Simulation summary

GGA-PBEsol gives wurtzite SiGe (P63mc) a volume per atom of 21.2 Å3/atom.
GGA-PBE gives NiPdGe2 (#11) a formation energy from the elements of -0.36 eV atom⁻¹.
GGA-PBE gives ordered SrZr0.5Ti0.5O3 (#99) a highest Γ-point phonon frequency of the simulation cell of 780.8 1/cm.
MACE-MPA-0 (machine-learned potential) predicts that ordered Al0.375In0.125Ga0.5As (#160) has a bulk elastic modulus of 67 GPa.
GGA-PBE predicts that neutral antisite Se on the W sublattice (site 3 of 4) in ordered WS0.75Se1.25 (#156) (36-atom simulation cell) has a M_tot per cell of 0.000 μB and a largest single-site spin moment (m_max) of 0.000 μB.
LDA gives Sb at the Se position (site 3 of 3) in ordered PtS0.5Se1.5 (#156) (8.33% Sb-doped) (remark: doubtful: the average over energy may be far from the value at the Fermi level itself, and can even change the other way) a mean density of states in a window of roughly ±0.4 eV centred on E_F of 0.250 states/eV per atom.
PBE+D3(BJ) predicts that an ultrathin sheet of Sn2GeSe6 (#148) (1 ML) has an electron affinity χ of 5.33 eV.
HSE06@PBE gives the AgLuSe2(001) surface (#19) (20.1 Å thick layer) a theoretical minimum direct band gap of 2.235 eV.